DFT results

B6 Cr2 Sc1 [P6/mmm, hexagonal] by HSE06 -> net spin moment 0.47 μB per atom
Ca2Au3Ga [R-3m] by SevenNet-l3i5 (machine-learned potential) -> elastic stiffness constant C$_{44}$ 11.10 GPa, Hill-averaged Poisson ratio 0.391, isotropic aggregate V$_P$ 3.007 km/s, v$_t$ (polycrystal) 1.274 km/s, Debye temperature (elastic) 154.6 K
CsGeBiI6 [P312] by vdW-DF-C09 (remark: doubtful: it relaxed to a cell whose proportions differ from the given one's by over 8%; without LO-TO splitting) -> highest Γ-point phonon frequency 151 cm⁻¹
Al6Te2Se3S [P3m1], +2% biaxial strain in the (0001) plane, other dimensions held by LDA -> calculated bandgap energy 1.03 eV